Simulation summary

compound  symmetry  system  functional  Sn isomer shift δ (vs. CaSnO3 or SnO2) [mm/s]  ΔEQ(Sn) [mm/s]  EFG Vzz (Sn) [×10²¹ V/m²]  quadrupole asymmetry parameter for tin
Pt5SnGe  P4/mmm  119Sn Mössbauer parameters  r²SCAN  1.28  -0.05  0.58  0.00